First-principles data

ZB InP, Crᵢ, at the global minimum of its migration energy profile / hybrid DFT (HSE06) (remark: the same calculation in r2SCAN missed its lab check) / principal value of the isotropic elastic dipole tensor, P, for q = +1 and E_F = E_VBM (positive = expansive): 5.0 eV
cubic BAs in F-43m, interstitial Ca, in the lowest form on its migration path / hybrid DFT (HSE06) (remark: not checked against measurements) / principal value of the isotropic elastic dipole tensor, P, for q = +2 and E_F = E_VBM (positive = expansive): 26.0 eV